Computed values

Calculations on GST (Ge2Sb2Te5) (Cm) with r²SCAN+rVV10 yield a plasma frequency ωp of 0.85 eV, an rms electron group velocity at EF of 4.76 ×10⁵ m/s, a ρλ of 363 ×10⁻¹⁶ Ω m², an ωp,min of 0.38 eV, a maximum plasma frequency of 1.25 eV and a product of resistivity and electron mean free path along the most favourable axis of 191 ×10⁻¹⁶ Ω m².
With r²SCAN+rVV10, we obtain for Cs6HBr2Cl3 (C2/m) an energy offset between the first and second valence bands of 1.87 eV.
With r2SCAN meta-GGA, we obtain for Ca5Rh12Ga7 (R-3m) a V/N of 17 Å³/atom.
With r2SCAN meta-GGA, we obtain for LaAm4N5 (I4/m) a magnetic moment per atom of 2.4 Bohr magnetons per atom.
With r²SCAN+rVV10, we obtain for C13H9N5O2 (P-1) an average net Bader charge per C atom of 0.20 e, an average net Bader charge per H atom of 0.10 e, an average net Bader charge per O atom of -0.49 e and an average net Bader charge per N atom of -0.51 e.
With r2SCAN meta-GGA, we obtain for Rh2CuBi (Fm-3m) a ΔEf of 0.0 eV atom⁻¹.
With r²SCAN+rVV10, we obtain for Sr2BiI (R-3m) a me* in the ab plane of 0.39 m0 and an electron effective mass along [001] of 0.38 m0.
With r2SCAN meta-GGA, we obtain for CeY2UO8 (Pmmm) a zz component of the Ce electric-field-gradient tensor in its principal axis system of -9.53 ×10²¹ V/m², an EFG asymmetry parameter η at the Ce site of 0.26, a zz component of the Y electric-field-gradient tensor in its principal axis system of 2.16 ×10²¹ V/m², an EFG asymmetry parameter η at the Y site of 0.06, a zz component of the U electric-field-gradient tensor in its principal axis system of -9.62 ×10²¹ V/m² and an EFG asymmetry parameter η at the U site of 0.21.